Simulation summary

compound; space group; system; method; remark; result
gas-phase reaction Sb(NiPr2)3 → SbH(NiPr2)2 + iPrN=CMe2; -; -; ωB97M-V//PBE0-D3(BJ); not checked against measurements; "single-step enthalpy barrier at 298 K 231.7 kJ mol⁻¹; one-step free-energy barrier, ΔG‡, at T = 298 K and p = 1 bar 230 kJ mol⁻¹; one-step free-energy barrier, ΔG‡, at T = 500 K and p = 1 bar 230 kJ mol⁻¹; one-step free-energy barrier, ΔG‡, at T = 700 K and p = 1 bar 229 kJ mol⁻¹"
InAs (indium(III) arsenide); F-43m; Ge substituting for As at the (110) antiphase boundary, after sliding sideways from the ideal structure, charge -1; PBEsol on r2SCAN geometries; "not checked against measurements; the reference site may not be converged"; segregation energy at the site closest to the fault plane (negative = bound) -0.342 eV
gaseous MoS2; -; name: molybdenum disulfide; ωB97X-D3(BJ); -; "molybdenum–sulfur distance (centre to ligand) 2.084 Å; ∠S–Mo–S 114 °"
BN* + * → B* + N* on Ni/Si-terminated NiSi(111), with * a surface site; -; -; r2SCAN+rVV10//rev-vdW-DF2; not checked against measurements; reaction energy relative to isolated adsorbed species, without coadsorbate interactions 0.39 eV
amorphous WO3 with 4.1 OH/nm² (model of the native oxide on W); -; "reaction O-H* + Ru(tmm)(CO)3 → O-Ru(CO)3(tmm·H)* (Ru(tmm)(CO)3 = tricarbonyl(trimethylenemethane)ruthenium) at a full inhibitor layer of butylphosphonic acid (bound by BuPO3H2 + OH* → PC4H10O3* + H2O; 1.4 per nm²), 1.46 nm² cell"; rev-vdW-DF2//r2SCAN+rVV10; "not checked against measurements; one patch of a glass that a learned potential made"; "apparent activation energy relative to the separated reactants 0.16 eV; activation energy from the adsorbed state 0.79 eV; shift of the transition-state energy by the inhibitor, inhibited less uninhibited surface, each at its best site -0.19 eV; reaction energy from the separated reactants to the adsorbed products -0.71 eV"
Mo3Al; Pm-3n; chemical (antisite) disorder, long-range order parameter 0.50, where 1 is ordered and 0 random; LDA on PBEsol geometries; -; "electronic density of states at the Fermi energy, N(E_F) 0.65 states/(eV atom); ΔE per atom with respect to the ideal crystal 0.186 eV atom⁻¹"
gaseous InMe(iBu); -; name: isobutyl(methyl)indium; CCSD(T)//ωB97X-D3(BJ); not checked against measurements; "vertical IE 6.49 eV; IP_ad 5.58 eV; EA_vert 0.84 eV; adiabatic electron affinity 1.39 eV; vertical detachment energy (VDE) of the anion 1.62 eV"
NH2-terminated α-cristobalite SiO2(101) (4.9 NH2/nm²); -; reaction N-H* + MoCl5 → N-MoCl4* + HCl, 1.63 nm² cell, gas at 10 Pa; transition-state theory on HSE06-D3(BJ)//r2SCAN+rVV10; "not checked against measurements; the adsorbed by-product has given its proton to another atom; the slab has a lower form; the surface is metastable, as it has a lower form"; "Arrhenius activation energy of the gaseous product's desorption step, 250 °C 0.75 eV; log10 of the desorption rate constant of the gaseous product in s⁻¹ at 250 °C 9.4"
scission of surface-bound CoH(PF3) into surface-bound CoH and PF3 on the Co/Si termination of CoSi(100); -; -; RPBE//rev-vdW-DF2; no saddle, as the path falls straight to the products; E_a along the proposed path (from the adsorbed reactant) 0.04 eV
Ge (germanium); Fd-3m; O interstitial at the (111) intrinsic stacking fault, charge 0; r2SCAN (VASP); -; "QTAIM charge of O at the energetically most favorable site in the fault -1.2 e; minimum O–Ge separation for the most stable site within the fault 1.790 Å; oxygen Bader net charge away from the fault (bulk-like site) -1.2 e; shortest nearest-neighbour distance d(O–Ge) at a site remote from the fault 1.789 Å; V_rel (far from the fault) 13.5 Å³"
diamond cubic Si; Fd-3m; Zn on Si's site next to interstitial F, charge +1, C1 symmetry, local vibrational mode: the only one, mainly a stretch of Si-F; DFT-r2SCAN; a nearby empty level may soften the modes too much; harmonic frequency shift on substituting ³⁰Si for ²⁸Si at a neighboring site 1.64 Å from the defect F atom -9.0 1/cm
an isolated pair of neutral Ne and Te atoms; -; lowest electronic state found, relative to the separate atoms; scalar-relativistic ωB97M-V; not checked against measurements; "interatomic potential at 3 Å 0.059 eV; interatomic potential at 3.25 Å 0.015 eV"
Mn at the [1-10]-tilt Σ3 (112) coherent twin boundary in body-centered cubic Mo; -; substituting for Mo, 8.22 solute atoms per nm²; r2SCAN + Landauer transport; "this method missed its lab check on pure metals' clean boundaries; the solute changed the boundary's structure; the functionals differ widely on the added resistance; what a magnetic solute adds depends strongly on the functional; may not be converged"; "ΔRA relative to the clean boundary 0.288 fΩ m²; RA product 0.948 fΩ m²; mean electron reflectance 53.2 %; ballistic Landauer conductance per unit area 0.5612 ×10¹⁵ S/m²"
pristine RuAl (110) facet; -; "surface Ru atom (bonded to 6 Al and 4 Ru, and to I of the adsorbate; 0.1 Å above the adsorbate-free surface's top heavy atom; one of 2 alike) beside intact adsorbed HI, coverage 1.00 per nm²"; RPBE ΔSCF on r2SCAN+rVV10 geometries; "its lab check passed, but had no case like this; its calibration, in a metal, may not carry over; at best metastable, as a reacted form is lower"; Ru 3d5/2 core-level binding energy relative to E_F (calibrated against one experimental peak) 278.68 eV
parallel bilayer of HfS2 on ZrS2 midway between AbC AbC and AbC BcA stacking; -; sites lettered from the bottom, anions in capitals, strained to a common lattice; HSE06-D3(BJ) on r2SCAN+rVV10 geometries; "not checked against measurements; sensitive to the layer spacing, which this method didn't relax"; ΔE relative to AbC AbC stacking 35.46 meV per unit cell
gas-phase dissociative ionization e⁻ + ZnMe2(thf) → ZnMe(thf) + CH3⁺ + 2 e⁻; -; thf: tetrahydrofuran; ωB97M-V//ωB97X-D3(BJ); not checked against measurements; 0 K thermochemical limit for the reaction 12.98 eV
bare monoclinic HfO2(-111); -; "surface Hf atom (bonded to 5 O, and to 2 F of the adsorbate; 1.3 Å below the adsorbate-free surface's top heavy atom) beside reacted ClF3 (split into ClF (on O) and 2 × F (on Hf)), coverage 0.76 per nm²"; PBEsol ΔSCF on r2SCAN+rVV10 geometries; "its lab check passed, but had no case like this; other products may be lower; less sure for a transition metal in a compound"; Hf 4f7/2 binding energy shift relative to the substrate peak 0.26 eV
thermally driven ALD of Al3Ta on (110)-oriented, Al-terminated Al3Ta with the pulse sequence Ta((CH3)3CN)(N(CH3)2)3 → AlH(CH3)2; -; doses: 10 Pa for 2 s then 100 Pa for 10 s, with 5 s purges; a mean-field microkinetic model on r2SCAN+rVV10//rev-vdW-DF2 (worse than guessing on published processes); "this model missed its lab check; growth from the precursor alone may be false; the model has no sink for the precursor's carbon, so any that stays limits growth; some by-products' volatility is assumed; the cycles deposit an excess of the co-reactant's metal, with solid AlN favoured; the co-reactant alone keeps depositing its own metal"; "net per-cycle Al growth at 300 °C 89 atoms/nm²; net per-cycle Ta growth at 300 °C 0.016 atoms/nm²"
Cr23C6-type Ni23B6; -; -; optB88-vdW//rev-vdW-DF2; not checked against measurements; ΔE_f -0.17 eV atom⁻¹
GaP; F-43m; Se on P's site at the intrinsic stacking fault on (111), charge +1; HSE06 on r2SCAN geometries (VASP); "not checked against measurements; uncertain by about 0.005 eV from the potential step across the fault"; dopant segregation energy at the site closest to the fault plane, taken from the side of the polar fault with the lower dopant energy, negative values meaning segregation is favored -0.019 eV
vacancy-compensated Mg-doped Pca2₁ ZrO2, Mg on 3.12% of cation sites and vacancies on 1.56% of O sites; -; (111) film at +1% biaxial strain, one quasi-random Zr31MgO63 cell; DFT-r2SCAN; not checked against measurements; "average low-frequency dielectric constant at constant strain 27.0; ε_zz^S (static, z along the film normal) 26.5; orientationally averaged ε_∞ 4.95; static dielectric constant along the long a axis at fixed strain 22.0; ε_b at fixed strain (static) 29.0; clamped static relative permittivity along the polar axis c 29.9"
monoclinic (P21/c) Hf0.5Zr0.5O2 with Lu on 12.5% of the cation sites and Ta on 12.5% of the cation sites; -; stress-free, one quasi-random Hf12Zr12Lu4Ta4O64 cell; r2SCAN+rVV10; -; "lattice angle β 99.1 °; average volume per cation 34.60 Å³"
Pca2_1 Hf0.5Zr0.5O2 (011) slab in vacuum (8 cation layers); -; polar axis c, Hf and Zr in alternate planes, with 3 × (O replaced by NH) on each face per 37 Å² cell; PBEsol on r2SCAN+rVV10 geometries; "not checked against measurements; includes the effect of the field from its faces' net charge; it may have no barrier to the lower form; only metastable"; "excess energy normalised to surface area, averaged over both sides, taking the crystal and free NH3 and H2O at 0 K as zero 2.826 J/m2; E − E_ref (ref.: bulk monoclinic P21/c with isolated NH3 and H2O at 0 K) 881.5 meV per cation"
amorphous In-Ga-Zn-O (In:Ga:Zn = 2:3:1); -; "O atom (of a hydroxyl; neighbours In at 2.15 Å (which has 6 O), In at 2.24 Å (6 O), In at 2.39 Å (5 O); H at 0.981 Å; 0.98 Å from the defect) at interstitial H (charge +1; as a hydroxyl; nearest metals Ga at 2.6 Å, In at 2.6 Å, Ga at 2.7 Å, In at 2.8 Å and In at 3.0 Å)"; HSE06 ΔSCF on r2SCAN geometries; "a learned potential made the glass; without the cell's charged background, about 0.2 eV higher per unit of positive charge"; O 1s binding energy relative to the average for oxygen in the defect-free film 1.44 eV